r2SCAN+rVV10 predicts that Ba₆OSe₃S₂ [No. 12] has a valence-band separation Ev1 − Ev2 of 0.00 eV.

r2SCAN predicts that Y5Ga2Al [I4/mcm] has a formation energy from the elements of -0.53 eV/atom.

r2SCAN predicts that CuNiMnS4 [Imma] has a stiffness matrix element C11 of 149 GPa, a stiffness matrix element C12 of 53.5 GPa, a stiffness matrix element C13 of 73.4 GPa, a stiffness matrix element C22 of 163 GPa, a stiffness matrix element C23 of 82.1 GPa and a stiffness matrix element C33 of 134 GPa.

r2SCAN predicts that Sr₂Ga₃Ge [No. 25] has a K0 of 51 GPa.